Task: estimate the r²SCAN ΔSCF on r²SCAN+rVV10 geometries result for a surface Ti atom (bonded to 5 O, and to Cl of the adsorbate; 1.0 Å below the adsorbate-free surface's top heavy atom) beside reacted SiMe3Cl (split into C3H9Si (on O) and Cl (on Ti)) on clean (110) face of TiO2 in the rutile structure (coverage 0.87 × 10¹⁴ cm⁻²) (remark: its lab check passed, but had no case like this; its calibration, in a metal, may not carry over; other products may be lower; less sure, as electrons probably drifted into a level that the hole pulls down; less sure for a transition metal in a compound).
Answer: core-level Ti 2p3/2 binding energy (from the vacuum level of the adsorbate-free surface, calibrated to one measured line) 463.95 eV

Task: estimate the RPBE ΔSCF on r²SCAN+rVV10 geometries result for a surface Ti atom (bonded to 8 Si, and to C and Ru of the adsorbate; level with the adsorbate-free surface's top heavy atom; one of 2 alike) beside intact adsorbed RuCp2 on clean C54-TiSi2(001) (coverage 0.64 × 10¹⁴ cm⁻²) (remark: its lab check passed, but had no case like this; the thin slab distorts; the surface is metastable, as it has a lower form; partly dissociated, with a bond stretched by over 18%; its calibration, in a metal, may not carry over; a bond of the surface opens).
Answer: core-level Ti 2p3/2 binding energy (from the Fermi level, calibrated to one measured line) 453.99 eV